First-principles data

When tetragonal ordered BaMg2PSb0.5As0.5 (I4mm) is calculated with r2SCAN, the density is 3.442 g/cm³, the mean distance to the nearest neighbour is 2.716 Å, the lattice constant a is 6.486 Å, the lattice constant c is 14.46 Å and the mean distance from the Mg site to its 2 nearest neighbours is 2.530 Å.